crystal; symmetry; system; functional; remark; result
magnesium lead tin selenide (MgPb3Sn2Se6); P3m1; lead-site antimony (site 2 of 3), 16.7% Sb-doped; r2SCAN; -; "lattice constant a 4.239 Å; lattice constant c 20.91 Å; mean distance from the doped site to its 6 nearest neighbours 2.920 Å; change in volume per atom -0.501 %"
Ga2Al2NP3; P3m1; phosphorus-site carbon (next to 1 Al and 3 Ga), 16.7% C-doped; LDA; doubtful; "net spin moment of the cell 0.000 μB; largest spin moment on one atom 0.000 μB"